Computed values

N on O's site in SiO2 (Cc) (site 4a at 0.44 0.44 0.02) was studied in r2SCAN with HSE06 band edges, where its number of unpaired electrons in the +1 charge state equals 2, its number of unpaired electrons in the 0 charge state equals 1 and its number of unpaired electrons in the -1 charge state equals 0.00.